Simulation summary

scheelite-type barium tungstate (space group I4$_{1}$/a) by HSE03+SOC → theoretical smallest direct gap 6.069 eV
CsPbBr$_{3}$ (cesium lead bromide) (space group R-3c), (0001)-plane biaxial strain: +1.5% by hybrid DFT (HSE06) → theoretical smallest direct gap 2.623 eV, energy relative to the unstrained cell 1.674 meV/atom, mean in-plane stress, positive in tension 0.433 GPa
Ag4Au2TaNbS8 (space group P-4m2), -3% biaxial strain in the (001) plane, other dimensions held by hybrid DFT (HSE06) → theoretical smallest direct gap 2.492 eV, energy relative to the unstrained cell 9.952 meV/atom, mean in-plane stress, positive in tension -2.038 GPa
C$_{2}$BiO$_{3}$ (space group C2/m), (100)-plane biaxial strain: -1.6% by GW (G₀W₀@r2SCAN) → theoretical smallest direct gap 4.385 eV
SrCa$_{2}$As$_{2}$ (space group P-3m1), at the lattice parameters of SrCa$_{2}$P$_{2}$ by DD-RSH-CAM → theoretical smallest direct gap 2.794 eV
rock salt magnesium selenide, uniaxially strained by +3.6% along [001], zero transverse strain by r2SCAN+D3(BJ) → theoretical smallest direct gap 3.232 eV [experiment: unstrained MgSe (zincblende, F-43m): band gap 4.0 eV]
NbSbP2O10 (space group P4mm, no. 99), +0.8% (001) biaxial strain by hybrid DFT (HSE06) → theoretical smallest direct gap 3.153 eV
BaSrSn (space group F-43m) by MS2 → theoretical smallest direct gap 0.411 eV
MgCd$_{5}$Te$_{6}$ (space group C222), shear strain of +1.5% between the [010] and [001] directions by hybrid DFT (HSE06) → theoretical smallest direct gap 1.745 eV, energy relative to the unstrained cell 0.495 meV/atom, shear stress 0.301 GPa
La$_{2}$ZnNiO$_{6}$ (space group R-3) by evGW@r2SCAN → theoretical smallest direct gap 3.164 eV
In6GaAs3Sb4 (space group Cm), at 1 GPa by hybrid DFT (HSE06) → theoretical smallest direct gap 0.197 eV
1T-hafnium disulfide, shear strain of +2.4% between the [1-100] and [11-20] directions by DD-RSH-CAM → theoretical smallest direct gap 2.745 eV
ordered Cs$_{0.5}$Rb$_{0.5}$PbCl$_{3}$ (space group Pmn2$_{1}$) by DSH → theoretical smallest direct gap 5.679 eV
CaClI (space group C2/m), -3% strain applied along the [001] axis by evGW0@r2SCAN → theoretical smallest direct gap 7.103 eV
YAsO$_{2}$F$_{2}$ (space group P-4m2) by hybrid DFT (HSE06) → theoretical smallest direct gap 3.590 eV, median energy of the optical transitions 7.771 eV
Zr$_{2}$N$_{2}$O (space group I4/mmm) by MS2 → theoretical smallest direct gap 2.259 eV